- clean TiN(100), reaction Mo(CO)6 → Mo(CO)5* + CO* at a full inhibitor layer of acetic acid (bound by AcOH → C2H3O2* + ½ H2; 5.6 per nm²), less one molecule per cell,, in-plane cell area 1.78 nm²: rev-vdW-DF2//r2SCAN+rVV10 (remark: not checked against measurements) reaction energy (from the separated reactants to the adsorbed products) -0.15 eV
- non-crystalline HfO₂ with an areal fluorine density of 6.7 atoms nm⁻², reaction Ru(dmbd)(CO)3 → Ru(dmbd)(CO)2* + CO (Ru(dmbd)(CO)3 = tricarbonyl(2,3-dimethylbutadiene)ruthenium), in-plane cell area 1.19 nm²: HSE06-D3(BJ)//r2SCAN+rVV10 (remark: not checked against measurements; one patch of a glass that a learned potential made; the slab has a lower form) reaction energy (from the separated reactants to the adsorbed products) -0.26 eV, reaction energy (from the separated reactants to the separated products) 0.22 eV, desorption energy of the gaseous product 0.48 eV